Simulation summary

We ran DFT (r2SCAN) on AlCuDy [#189] and found that its modulus of elasticity in shear is 47 GPa and its modulus of elasticity in tension is 120 GPa.
We ran r²SCAN+U on TiNiBi₂O₆ [#146] and found that its modulus of elasticity in shear is 49 GPa and its modulus of elasticity in tension is 129 GPa.
When Zr5Al3 [I4/mcm] is calculated with DFT-PBEsol, the modulus of elasticity in shear is 44 GPa and the modulus of elasticity in tension is 117 GPa.
We ran r²SCAN+U on molybdenum(IV) oxide [#87] and found that its modulus of elasticity in shear is 32 GPa and its modulus of elasticity in tension is 84 GPa.